Computed values

HSE06 run on CdP2 [Pna21] finished: theoretical band gap = 2.11 eV [measured: CdP2 (phase not stated): band gap = 2.02 eV]
HSE06 run on Ag2S3Si [P21/c] finished: theoretical band gap = 2.59 eV
HSE06 run on LuO2Sc [R-3m] finished: theoretical band gap = 0.00 eV
r2SCAN run on HfN2Zn [I41/amd] (remark: doubtful: two programs disagree under PBEsol) finished: theoretical band gap = 1.48 eV
B3PW91 run on MgCd3Se4 [P-43m], on the lattice of MgCd3S4 finished: theoretical band gap = 2.73 eV
HSE03 run on Ti2CuAg3 [P-6m2], +0.75% biaxial strain in the (11-20) plane finished: theoretical band gap = 0.00 eV
M08-HX run on Al2AsIn3Sb4 [R3m] finished: theoretical band gap = 2.57 eV
PBEsol+DMFT run on Ni8Sn [I4/mmm], -3% biaxial strain in the (001) plane finished: theoretical band gap = 0.00 eV
OFR2 run on Hf3OTa [Pm-3m], uniaxial strain ε = +4.5% along [110] finished: theoretical band gap = 0.00 eV
HISS run on BaRb2Te4Th [P2/m] finished: theoretical band gap = 2.17 eV
HSE06 run on Al4Cr3Fe [P4/mmm] (remark: not the ground state) finished: theoretical band gap = 0.00 eV
N12 run on ScInS2 [P63/mmc], -4.5% biaxial strain in the (0001) plane, other dimensions held finished: theoretical band gap = 0.23 eV